Calculated properties

When a substrate-free Hf0.5Zr0.5O2 film with a thickness of 6 cation layers, cut parallel to the (001) plane of the polar Pca21 crystal (polar axis c, Hf and Zr in alternate planes, in-plane lattice relaxed, with areas as cut, with 1 × (OH⁻ added on the positive face and H⁺ added on the negative face) per 26 Å² cell) is calculated with r2SCAN+rVV10 (remark: not checked against measurements), the average bond length of 2-fold coordinated O at the positive polar surface is 2.00 angstrom, the average Bader charge of 2-fold coordinated O on the positive polar surface is -1.29 e, the average bond length of 4-fold coordinated O at the positive polar surface is 2.21 angstrom, the average Bader charge of 4-fold coordinated O on the positive polar surface is -1.36 e, the mean length of the bonds from OH to its 2 coordinating metal ions at the positive polar termination is 2.23 angstrom and the average Bader charge of OH coordinated to 2 cations on the positively polarized surface is -0.70 e.